First-principles data

When rhombohedral Bi<sub>4</sub>Te<sub>2</sub>Se [R-3m, no. 166] (+0.8% uniaxial strain along [1-100]) is calculated with PBE+D3(BJ), the E(ε) − E(0) is 0.329 meV/atom and the σ<sub>uniaxial</sub> (tensile > 0) is 0.399 GPa.

We ran GW (G0W0 from PBE) on monoclinic AuInCl<sub>4</sub> [C2/m, no. 12] and found that its calculated band-gap energy is 2.4 eV.